Formula & Space group & Theory & Volume per atom [A^3/atom] \\
\hline
NbW & Cmmm & WC & 16.6 \\
InO3Sc & R-3c & PBE & 12.7 \\